1. Si vacancy with added H near the interface of pseudomorphic Si0.75Ge0.25 on Si(001), depth in Si0.75Ge0.25 = 3.4 Å, relative to interface 1: HISS (remark: one site in one model; a nearby site is lower; a lower state of another sort isn't counted; not checked against measurements) reaction energy ΔE of passivation by atom exchange with H2 molecules, for a Fermi level in the middle of the Si0.75Ge0.25 band gap (ΔE < 0 if exothermic) -0.99 eV
2. reaction PtF6* + H* → PtF5* + HF* on the Pt(111) surface: harmonic transition-state theory on rev-vdW-DF2 (remark: this method missed its lab check on barriers; the path may rise further; only an estimate, as no saddle converged) log10 of the forward rate constant in s⁻¹ at 200 °C, per site at unit coverages 8.3, log10 of the forward rate constant in s⁻¹ at 300 °C, per site at unit coverages 9.1, log10 of the forward rate constant in s⁻¹ at 400 °C, per site at unit coverages 9.7, log10 of the reverse rate constant in s⁻¹ at 300 °C, per site at unit coverages 0.3
3. bare Cu(100) surface, band of the antisymmetric C-H stretch of CH3 bonded to Si (6 modes per cell) at the reacting site after the step SiMe3(NMe2) → SiMe3* + NMe2*, cell area 1.0 nm²: GGA-PBEsol (remark: such values missed their lab check in r2SCAN+rVV10; the product may have lower forms) harmonic band position averaged over modes with intensities as weights 2992 cm^-1
4. 4H-silicon carbide (No. 186), Rh_{i} defect, 4H polytype, charge +3, atom: Si with 4 C at 1.76 to 2.01 Å and 1 Rh at 2.18 Å, 2.2 Å from the defect: r2SCAN ΔSCF (remark: such values missed their lab check; the frozen core may make Si's shifts 10 to 20% too large) Si 2p XPS chemical shift vs. the equivalent site in the defect-free crystal 1.97 eV, Si 2p BE shift referenced to the mean over Si sites in the pristine host 1.98 eV, Si 2p initial-state CLS vs. the equivalent site in defect-free bulk 2.17 eV, final-state relaxation contribution to the Si 2p BE shift from the perfect-lattice value at the same site -0.20 eV
5. interstitial Zr in a-SiCN:H with 39 at.% H, in the 0 charge state, mean over the most stable site of each cell: DD-PBE0 on r2SCAN geometries (remark: not checked against measurements; the glass is a bond-switching model) solution energy referenced to the isolated Zr atom -5.39 eV
6. K atom dissolved interstitially in amorphous TeO2, charge state 0, averaged over cells: r²SCAN (remark: a learned potential made the glass; charge or spin leaves the guest in some cells) atoms-in-molecules charge of K at the migration TS 0.83 e, transition-state total magnetic moment for migration 1 Bohr magnetons, nearest-neighbor distance of K at the transition state of migration 2.42 Å, host strain energy at the saddle point of the hop 3.13 eV
7. amorphous InZnO_x (In/Zn = 1/1), In atom (bonded to 5 O; to 6 O without the defect; 2.03 Å from the defect) at an O vacancy (charge 0; the missing O was bonded to 3 In and 1 Zn; nearest metals Zn at 1.6 Å, In at 2.0 Å, In at 2.0 Å, In at 2.9 Å and In at 3.1 Å): HSE06 on r2SCAN geometries (remark: such values missed their lab check, which had only other elements; a learned potential made the glass; the sign means little, as η is near 1) nuclear quadrupole interaction constant C_Q(¹¹⁵In) 123 MHz
8. dissociative electron capture by gaseous SnCl4(NH3) to form atomic chlorine and SnCl3(NH3)⁻ (a loose cluster of fragments): CCSD(T)//ωB97X-D3(BJ) (remark: not checked against measurements) thermodynamic threshold energy at 0 K -0.22 eV
9. amorphous In-Ga-Zn oxide (In:Ga:Zn = 3:2:1), Ga atom (bonded to 5 O at 1.90 to 2.00 Å), defect-free, quenched sample 3: LAK on r2SCAN geometries (remark: such values missed their lab check; a learned potential made the glass) ⁷¹Ga C_Q 19.9 MHz
10. diamond-cubic germanium, In_{Ge}-S_{Ge} pair, at the measured lattice, charge 0, spin 1/2, about C3v symmetry, nucleus: Ge with 4 Ge at 2.45 Å, 7.93 Å from the atom with the most spin, mean of 6 alike: PBEsol on HSE06 geometries (remark: the cell is far too small for this state; sensitive to the k-mesh; the isotropic part lacks core polarization) isotropic ⁷³Ge hyperfine constant -13.1 MHz, ⁷³Ge dipolar hyperfine constant T (A∥ = a_iso + 2T) -0.22 MHz
11. reaction Al(acac)Cl* → AlCl* + acac* on Al/Cu-terminated θ-CuAl2(101), acac: acetylacetonate: RPBE//rev-vdW-DF2 (remark: this method puts whole depositions too far uphill) ΔE of reaction with adsorbates at infinite separation 0.14 eV
12. zinc-blende GaSb (F-43m), Sc on Ga's site, in its lowest form at each charge: DD-r2SCAN (remark: not checked against measurements) relaxation volume of the defect with charge 0 15.5 Å3, biaxial strain coefficient of the formation energy, (001) plane, tensile strain positive, charge state q = 0 -61 meV/%, dE_f/dε (uniaxial stress ∥ [110], tensile ε > 0, q = 0) -30 meV/%
13. amorphous InZnO_x (In/Zn = 1/2), metal atom (of those within 4 Å) whose 1s level changes most at interstitial H (charge +1): LAK ΔSCF on r2SCAN geometries (remark: not checked against measurements; a learned potential made the glass; without the cell's charged background, about 0.2 eV higher per unit of positive charge; some sites include a lasting rearrangement of the glass) average In 3d chemical shift at 6 indium sites from the mean indium binding energy in the defect-free film 0.21 eV, In 3d CLS (min. of 6 In sites, site BE minus average In BE in the defect-free film) 0.00 eV, highest indium 3d binding-energy shift among the 6 sites occupied by indium, with that element's mean in the defect-free film taken as zero 0.47 eV
14. hexagonal gallium(III) nitride, Zn_{Ga}-Vac_{Ga} pair, total magnetization (μB): 2 for q = -2, 1 for q = -3, metastable minimum for q = -3: HSE06 (remark: the pair isn't bound at some charges; such values missed their lab check) free-to-bound emission linewidth at 0 K (hole capture in charge state -3) 0.37 eV
15. free-standing TiO2 in the rutile structure (P42/mnm, (110) slab, thickness = 6 cation layers), 1 La (on Ti) + 1 H (interstitial) per 38 Å² 2×1 cell, clean faces, dopants at the film centre: r2SCAN+rVV10 (remark: not checked against measurements) solution energy (taking up hexagonal La2O3 and H2O and giving off rutile TiO2) 1.656 eV per La, absolute difference in vacuum-level step between the doped and undoped films 1.80 eV
16. Ru(EtCp)2 adsorbed on bare monoclinic HfO2(001), coverage 0.95 per nm², intact: r2SCAN+rVV10 (remark: partly dissociated, with a bond stretched by over 18%; the surface is metastable, as it has a lower form; a bond of the surface opens) net QTAIM charge of the adsorbate 0.16 e, ΔE_vac on adsorption -1.10 eV
17. Ge diffusion in bulk Rh: RPBE (remark: the same calculation in r2SCAN missed its lab check) diffusion barrier of the Ge_RhV_Rh pair 1.37 eV
18. c-boron nitride, B_{N} defect, N↑ − N↓ equivalent to 0 μB at q = +4 and 1 μB at q = +3: HSE06 (remark: one charge is never the lowest (negative U); an unsure charge correction; such values missed their lab check) PL band width W(0 K) for electron capture by the +4 state 0.64 eV
19. AlN(0001) with a 3:4 ratio of adsorbed F to top-layer Al, surface F atom (bonded to Al; 0.1 Å below the adsorbate-free surface's top heavy atom; F-Al 1.67 Å; one of 3 alike) beside intact adsorbed SiMe3Cl, 1.00 nm⁻² coverage: r2SCAN ΔSCF on r2SCAN+rVV10 geometries (remark: its lab check passed, but had no case like this; the slab has an unscreened polarization field; the slab's own field lowers the top's lines by roughly 0.55 eV against the substrate's; at best metastable, as a reacted form is lower; a bond of the surface opens) F 1s core ionization energy (relative to the vacuum level of the surface with no adsorbate, calibrated using one experimental peak) 690.46 eV
20. alpha-beryllia, Pb_{Be} defect: r2SCAN with HSE06 band edges (remark: spin-orbit coupling matters here, and is left out; an unsure finite-size correction; the host's gap may be too narrow) (2+/+) thermodynamic transition level above the valence band edge 2.92 eV, (2+/+) thermodynamic transition level below the conduction band edge 6.65 eV
21. hydroxylated monoclinic ZrO2 (-111) facet with 4.5 μ-OH groups per nm², surface O atom (bonded to Zr, and to Zr of the adsorbate; 0.3 Å above the adsorbate-free surface's top heavy atom) beside the adsorbed product of the step O-H* + (O)2Zr(C5H5)(NMe2)* → (O)3Zr(C5H5)* + HNMe2 (earlier: ZrCp(NMe2)3 binds at O-H and loses NMe2 as HNMe2, then the grafted group loses NMe2 as HNMe2 to another O-H), 0.75 nm⁻² coverage: r2SCAN on r2SCAN+rVV10 geometries (remark: the product may have lower forms) Bader charge on O in the ground state -1.23 e, O Bader charge (core-hole state, incl. hole charge) -0.76 e
22. amorphous InGaO_x (In/Ga = 1/2), O atom (bonded to 3 Ga; 3.42 Å from the defect) at interstitial H (charge -1; as a hydroxyl; nearest metals Ga at 2.5 Å, In at 2.7 Å, Ga at 3.1 Å, In at 3.2 Å and Ga at 3.2 Å): r²SCAN (remark: not checked against measurements; a learned potential made the glass; the structure isn't a minimum in HSE06; metals trap two of the electrons, and in HSE06 such forms are almost never as stable as charge +1; includes a lasting rearrangement of the glass; without the cell's charged background, about 0.2 eV higher per unit of positive charge; with the core hole its sign may differ) initial-state contribution to the O 1s binding energy shift from the average over O atoms in the defect-free film -0.11 eV, defect-induced initial-state shift in the O 1s binding energy of the same atom 0.07 eV
23. α-quartz SiO2 (P3221), C on O's site next to interstitial Li, charge 0, spin 1/2, about C1 symmetry, nucleus: Si with 3 O at 1.61 to 1.63 Å and 1 C at 1.83 Å, 1.83 Å from the atom with the most spin: PBEsol on HSE06 geometries (remark: the isotropic part lacks core polarization) isotropic ²⁹Si hyperfine parameter A_iso 38.2 MHz, anisotropic ²⁹Si hyperfine constant b (A∥ = a + 2b) -1.42 MHz
24. beta-gallium(III) oxide (No. 12), K_{Ga} defect, charge -1, spin 1/2, on the Ga site with 6 O at a mean 2.00 Å, about C1 symmetry, nucleus: Ga with 4 O at 1.81 to 1.91 Å, 1.91 Å from the atom with the most spin: HSE06 (remark: this charge is never the stable one; the isotropic part lacks core polarization) ⁶⁹Ga isotropic hyperfine coupling -70.2 MHz, Ga-69 dipolar hyperfine constant A_dip (A∥ = A_iso + 2A_dip) 1.57 MHz
25. the reaction SiH2Cl2* → SiHCl2* + H* on Si-terminated Mo3Si(110) precovered with 8.9 Cl per nm², 1.35 nm² cell: harmonic transition-state theory on optB88-vdW//rev-vdW-DF2 (remark: the same calculation in rev-vdW-DF2 missed its lab check on clean surfaces' barriers; it may split as it lands; the barrier may be too low, as DFT didn't follow the whole path) lg(k_fwd/s⁻¹) at 200 °C -10.8, lg(k_fwd/s⁻¹) at 300 °C -7.0, lg(k_fwd/s⁻¹) at 400 °C -4.4
26. initially clean TiN(100) in which N is replaced by 3 Cl, 2.8 per square nanometre, recoil ejection of TiCl2 from the surface, outward-normal kick to the whole TiCl2 group incl. shared ligands, 3 Ti-N and 5 Cl-Ti bonds to the surface, Ti 2.69 Å below the highest atom, 0.71 nm² cell, 0 K, one trajectory, 11.29 eV recoil: r2SCAN molecular dynamics magnetization integrated over the atomic spheres of the TiCl2 at 376.16 fs 1.49 Bohr magnetons
27. ordered Ga0.25Al0.75P (No. 215), vanadium replacing aluminum, alloy with an ordered atomic arrangement: HSE06 nearest-neighbour V–P distance, charge state -1 2.42 Å, off-centre displacement of the V atom at charge -1 0.10 Å
28. hexagonal indium(III) nitride, Pt_{In} defect, Δμ_i = 0 for all elements, relative to the elemental phases: HSE06 (remark: an unsure finite-size correction; a lower state may be missing; a hybrid suits this metal reservoir poorly; not checked against measurements) formation energy (E_F = E_g/2) 3.50 eV, favored charge state for the Fermi level at the gap center 2 e, defect formation energy at the valence band maximum (q = +3) 2.61 eV, defect formation energy at the valence band maximum (q = +2) 2.82 eV
29. decomposition of SiH2Cl* to SiH2* and Cl* on the Sc/Si-terminated (010) surface of ScSi indexed with c < a < b: harmonic transition-state theory on RPBE//rev-vdW-DF2 lg(k_fwd/s⁻¹) at 200 °C 12.3, lg(k_fwd/s⁻¹) at 300 °C 12.3, lg(k_fwd/s⁻¹) at 400 °C 12.3, log10 of the reverse rate constant in s⁻¹ at 300 °C, per site at unit coverages 2.2
30. amorphous In-Ga-Zn oxide (In:Ga:Zn = 1:1:2), O atom (bonded to 2 Ga and 1 Zn; 2.85 Å from the defect) (the higher in coupling of 2 such) at interstitial H (charge -1; as a hydroxyl; nearest metals Zn at 2.5 Å, Ga at 2.5 Å, Zn at 2.6 Å, Ga at 2.7 Å and Zn at 2.8 Å): r²SCAN (remark: such values missed their lab check; a learned potential made the glass; metals trap two of the electrons, and in HSE06 such forms are almost never as stable as charge +1; includes a lasting rearrangement of the glass) electric quadrupole coupling constant C_Q of the O-17 nucleus 5.99 MHz, quadrupolar asymmetry parameter η_Q 0.18
31. second transition state in the aqueous oxidation of the Si-Si bond of Si(OH)3-SiH2PH2 (a cluster model of phosphorus-doped silicon) by H2O2, 3 further explicit waters, etchant at 1 mol/L, multistep oxidation; at this point: H transfer: ωB97M-V/SMD//B3LYP-D4 Wiberg bond order (WBO) of the silicon–silicon bond to the leaving group 0.82, intrinsic atomic orbital (IAO) charge on the Si center 1.54 e, IAO charge on the leaving Si 0.27 e
32. ordered Ga0.5Al0.5Sb (No. 115), Ir_{Ga} defect, atomically ordered alloy, each species in equilibrium with its pure elemental phase: HSE06 (remark: a hybrid suits this metal reservoir poorly; not checked against measurements) defect formation energy at the valence band maximum (q = -1) 2.83 eV